Task: estimate the DFT (PBEsol) result for Ta$_{5}$AlC$_{2}$ (tantalum aluminum carbide) (P$\bar{6}$m2).
Answer: electronic density of states near the Fermi level (within about 0.2 eV) 0.555 states/eV per atom

Q: What does DFT-LDA give for gamma-TiCu (P4/nmm) (sheared by +1.5% between the [110] and [001] axes)?
A: The electronic density of states near the Fermi level (within about 0.2 eV) is 0.621 states/eV per atom and the mean Fermi velocity ⟨v$_{F}$⟩ is 3.817 10⁵ m/s.

Task: estimate the WC result for the Sc-Pd-Al compound ScPd$_{2}$Al$_{3}$ (P6/mmm).
Answer: electronic density of states near the Fermi level (within about 0.2 eV) 0.432 states/eV per atom

Task: estimate the r2SCAN meta-GGA result for V$_{5}$Al$_{2}$C$_{3}$ (vanadium aluminum carbide) (R$\bar{3}$m) (sheared by +1.5% between the [1$\bar{1}$00] and [11$\bar{2}$0] axes).
Answer: electronic density of states near the Fermi level (within about 0.2 eV) 0.502 states/eV per atom, strain energy 1.214 meV per atom and shearing stress 2.288 GPa

Task: estimate the DFT-LDA result for Mg6GaAl (P4/mmm).
Answer: electronic density of states near the Fermi level (within about 0.2 eV) 0.385 states/eV per atom

Q: What does r2SCAN meta-GGA give for Si$_{5}$GeC$_{4}$ (Imm2) (-1% [100] uniaxial strain)?
A: The electronic density of states near the Fermi level (within about 0.2 eV) is 0.080 states/eV per atom, the strain energy is 1.061 meV per atom and the σ (uniaxial, tension positive) is -2.566 GPa.

Q: What does WC give for TiNi3 (I4/mmm)?
A: The electronic density of states near the Fermi level (within about 0.2 eV) is 0.782 states/eV per atom and the mean Fermi velocity ⟨v$_{F}$⟩ is 2.183 10⁵ m/s.

Q: What does DFT (PBEsol) give for the Co-Rh-Al compound CoRhAl (P3m1)?
A: The electronic density of states near the Fermi level (within about 0.2 eV) is 0.952 states/eV per atom, the spin polarization near the Fermi level is -18.46 %, the VRH shear modulus G is 97.15 GPa, the Hill Young's modulus E$_{H}$ is 247.4 GPa, the single-crystal elastic constant C11 is 318.7 GPa and the single-crystal elastic constant C12 is 119.0 GPa.

Q: What does HSE06 hybrid DFT give for the Au-Al compound Au$_{4}$Al$_{5}$ (P$\bar{1}$)?
A: The electronic density of states near the Fermi level (within about 0.2 eV) is 0.226 states/eV per atom.

Q: What does HSE06 hybrid DFT give for the Ta-Rh compound TaRh (R$\bar{3}$m)?
A: The electronic density of states near the Fermi level (within about 0.2 eV) is 1.017 states/eV per atom, the mean Fermi velocity ⟨v$_{F}$⟩ is 5.062 10⁵ m/s and the relative energy vs. the Pmma polymorph is 348.7 meV per atom.

Task: estimate the DFT (PBEsol) result for SrLaGa8 (C2/m) (+1.5% biaxial strain in the (001) plane).
Answer: electronic density of states near the Fermi level (within about 0.2 eV) 0.345 states/eV per atom, strain energy 2.507 meV per atom and average in-plane stress (tensile positive) 1.017 GPa

Task: estimate the HLE17 result for PbCd2SeTe2 (I4/mmm).
Answer: electronic density of states near the Fermi level (within about 0.2 eV) 0.185 states/eV per atom

Q: What does r2SCAN meta-GGA give for Pb$_{3}$BiO$_{6}$ (lead bismuth oxide) (R$\bar{3}$)?
A: The electronic density of states near the Fermi level (within about 0.2 eV) is 0.112 states/eV per atom.

Task: estimate the HSE06 hybrid DFT result for Sn$_{2}$Cd$_{3}$Se$_{3}$Te$_{2}$ (R$\bar{3}$m) (in the Sn$_{2}$Ge$_{3}$Se$_{3}$Te$_{2}$ lattice).
Answer: electronic density of states near the Fermi level (within about 0.2 eV) 0.054 states/eV per atom

Task: estimate the DFT (PBEsol) result for the Ba-Pb compound BaPb$_{2}$ (P6/mmm).
Answer: electronic density of states near the Fermi level (within about 0.2 eV) 0.624 states/eV per atom and mean Fermi velocity ⟨v$_{F}$⟩ 5.748 10⁵ m/s

Q: What does AM05 give for LaCuO3 (R-3c) (+1% biaxial strain in the (0001) plane)?
A: The electronic density of states near the Fermi level (within about 0.2 eV) is 0.289 states/eV per atom.